## perovskite BaZrO3 with 1 Ga for Zr and 1 F for O in 8 formula units, lowest arrangement found, stress-free, space group P4, pseudocubic axes a ≤ b ≤ c
PBEsol on r2SCAN+rVV10 geometries results
remark: not checked against measurements
mean Born effective charge Z*_aa of Ga: 4.05 e
mean Born effective charge Z*_bb of Ga: 4.05 e
average Born effective charge of Ga along the c axis: 3.29 e
mean Born effective charge Z*_aa of O: -2.90 e
mean Born effective charge Z*_bb of O: -2.90 e
average Born effective charge of O along the c axis: -2.79 e